[PET-MAD-S 1.6 (machine-learned potential)] ZrNbMo4S12 (zirconium niobium molybdenum sulfide) [Cm, #8] (remark: doubtful: it includes the strain energy of another functional's geometry): mixing energy relative to NbMo2S6 and ZrMo2S6 in the Cm structure = -0.092 meV/atom